First-principles data

Task: estimate the HSE06 hybrid DFT result for Ca2SeS (R-3m).
Answer: calculated Eg (direct) 3.97 eV

Task: estimate the HSE06 hybrid DFT result for magnesium mercury selenide (Mg3HgSe4) (P-43m).
Answer: calculated Eg (direct) 2.30 eV